intermetallic Ca$_{6}$AgAuIn$_{4}$ (space group I4/mmm)
functional: HSEsol
DOS near E$_{F}$ (about ±0.4 eV): 0.429 states/eV per atom

intermetallic Fe$_{2}$SnPb (space group Imm2)
functional: HSE06 hybrid DFT
DOS near E$_{F}$ (about ±0.4 eV): 0.328 states/eV per atom
spin polarisation of the electronic states near the Fermi level: 3.35 %
largest local spin magnetic moment μ$_{spin}$: 3.089 μB
mixing energy relative to FeSn and FePb in the P6/mmm structure: 6.766 meV atom⁻¹

Nb6CuAg3 (space group Amm2)
functional: r²SCAN+D3(BJ)-ATM
DOS near E$_{F}$ (about ±0.4 eV): 0.592 states/eV per atom
mixing energy relative to Nb$_{3}$Cu$_{2}$ and Nb$_{3}$Ag$_{2}$ in the I4/mmm structure: 17.52 meV atom⁻¹

intermetallic Ta$_{4}$Pt (space group Fmmm)
functional: BEEF-vdW
DOS near E$_{F}$ (about ±0.4 eV): 1.026 states/eV per atom

rock salt LuSe (space group Fm$\bar{3}$m)
functional: r2SCAN meta-GGA
DOS near E$_{F}$ (about ±0.4 eV): 0.447 states/eV per atom
Γ-point frequency of the computational cell's topmost phonon branch: 187.6 cm-1

ordered Pb$_{2}$ZnSe$_{2.5}$Te$_{0.5}$ (space group P$\bar{3}$m1), at the lattice parameters of Pb$_{4}$Cd$_{2}$Se$_{5}$Te
functional: DFT (PBEsol)
DOS near E$_{F}$ (about ±0.4 eV): 0.089 states/eV per atom

Ba$_{2}$Zn$_{4}$Bi$_{3}$P (barium zinc bismuth phosphide) (space group C222)
functional: HSE06 hybrid DFT
DOS near E$_{F}$ (about ±0.4 eV): 0.261 states/eV per atom
mixing energy relative to BaZn$_{2}$Bi$_{2}$ and BaZn$_{2}$P$_{2}$ in the I4/mmm structure: 31.12 meV atom⁻¹

intermetallic Hf$_{2}$ZrTi$_{3}$Al$_{6}$ (space group C2/m)
functional: HSE06 hybrid DFT
DOS near E$_{F}$ (about ±0.4 eV): 0.577 states/eV per atom
Γ-point frequency of the computational cell's topmost phonon branch: 313.1 cm-1
mixing energy relative to HfTiAl$_{2}$ and ZrTiAl$_{2}$ in the P4/mmm structure: 0.251 meV atom⁻¹

SrRu$_{2}$GeAs (space group I4mm)
functional: r2SCAN meta-GGA
DOS near E$_{F}$ (about ±0.4 eV): 0.465 states/eV per atom

intermetallic Nb$_{2}$TaV$_{3}$ (space group R$\bar{3}$m)
functional: HSE06 hybrid DFT
DOS near E$_{F}$ (about ±0.4 eV): 0.960 states/eV per atom
Γ-point frequency of the computational cell's topmost phonon branch: 326.3 cm-1
mixing energy relative to NbV$_{2}$ and NbTa$_{2}$ in the Fd$\bar{3}$m structure: 10.59 meV atom⁻¹

ordered Hf$_{0.5}$Zr$_{0.5}$Pt$_{2}$Ni (space group I4/mmm)
functional: sX-LDA
DOS near E$_{F}$ (about ±0.4 eV): 0.367 states/eV per atom

intermetallic ZrTi$_{2}$CuGa$_{2}$ (space group I4/mmm)
functional: DFT (PBEsol)
DOS near E$_{F}$ (about ±0.4 eV): 0.784 states/eV per atom
Hill shear modulus: 58.75 GPa
isotropic Young's modulus in the Voigt–Reuss–Hill (VRH) scheme: 152.8 GPa
elastic stiffness coefficient c$_{11}$: 186.7 GPa
elastic stiffness coefficient c$_{12}$: 85.03 GPa
elastic stiffness coefficient c$_{13}$: 106.2 GPa

intermetallic Sc$_{3}$Ni$_{6}$Zn$_{2}$In (space group Immm)
functional: HISS
DOS near E$_{F}$ (about ±0.4 eV): 0.459 states/eV per atom
mixing energy relative to ScNi$_{2}$In and ScNi$_{2}$Zn in the Fm$\bar{3}$m structure: 8.986 meV atom⁻¹

In$_{2}$Ga$_{3}$P$_{3}$TeSe$_{2}$ (space group Pmm2)
functional: DFT (PBEsol)
DOS near E$_{F}$ (about ±0.4 eV): 0.095 states/eV per atom
Γ-point frequency of the computational cell's topmost phonon branch: 368.0 cm-1
mixing energy relative to In$_{2}$Ga$_{3}$P$_{3}$Se$_{3}$ and In$_{2}$Ga$_{3}$P$_{3}$Te$_{3}$ in the Pmm2 structure: -6.203 meV atom⁻¹

Mn$_{4}$CN (space group Fdd2)
functional: DFT-LDA
DOS near E$_{F}$ (about ±0.4 eV): 1.074 states/eV per atom
spin polarisation of the electronic states near the Fermi level: 12.14 %
largest local spin magnetic moment μ$_{spin}$: 1.955 μB

Ba$_{2}$Ga$_{3}$Si (barium gallium silicide) (space group P6/mmm), (11$\bar{2}$0)-plane biaxial strain: -3%, cell clamped out of plane
functional: r2SCAN meta-GGA
DOS near E$_{F}$ (about ±0.4 eV): 0.440 states/eV per atom
ΔE vs. the undeformed cell: 19.56 meV atom⁻¹
average in-plane stress (tensile positive): -3.980 GPa